Computed values

r2SCAN+SOC run on YAgSeS (space group P21, monoclinic), mobile holes (h⁺) finished: highest power factor over relaxation time (300 K) = 3.0 ×10¹⁰ W/(m K² s), highest power factor over relaxation time (600 K) = 13 ×10¹⁰ W/(m K² s), highest power factor over relaxation time (900 K) = 30 ×10¹⁰ W/(m K² s)